CuCl2 in Fm-3m by PBEsol+D3(BJ) → DOS near EF (about ±0.2 eV) 1.377 states/eV per atom, mean Fermi speed 1.979 10⁵ m/s, total energy with respect to the P4/mmm structure 147.2 meV/atom
rock-salt GaAs in Fm-3m by GGA-PBEsol → DOS near EF (about ±0.2 eV) 0.542 states/eV per atom, mean Fermi speed 9.468 10⁵ m/s